Calculated properties

We ran rev-vdW-DF2 on the reaction Zr(C2H5)Cp2Cl* → ZrCp2Cl* + C2H5* on Al-terminated D023-ZrAl3(110) and found that its Zr-C distance in the transition state (breaking bond) is 2.56 Å, its magnitude of the transition state's imaginary frequency (rigid slab) is 314 cm-1, its net Bader charge on the adsorbate in the transition state is -0.50 e and its zero-point correction to the forward barrier is -0.03 eV. When the reaction Zr(cyclo[CCHCHCHCH])CpCl2* → ZrCpCl2* + cyclo[CCHCHCHCH]* on Si-terminated ZrSi2(021) (axes c < a < b) is calculated with rev-vdW-DF2 (remark: the saddle has no imaginary mode on a rigid slab; the barrier may be too low, as DFT didn't follow the whole path; DFT didn't follow the whole path), the Zr-C distance in the transition state (breaking bond) is 3.71 Å, the net Bader charge on the adsorbate in the transition state is -1.15 e and the zero-point correction to the forward barrier is -0.08 eV.